Calculated properties

We ran r²SCAN, with independent particles on HfTaPd6 (P63/mmc) and found that its k_film(365 nm) is 3.56 and its refractive index n of the film at 365 nm is 2.95.